Computed values

1. Cs₂SrSnGeSe₄ [Cm]: DFT-HSE06 (remark: doubtful: it includes the strain energy of another functional's geometry) alloy formation enthalpy from the C2/m parent compounds Cs₂SrSn₂Se₄ and Cs₂SrGe₂Se₄ -3.569 meV per atom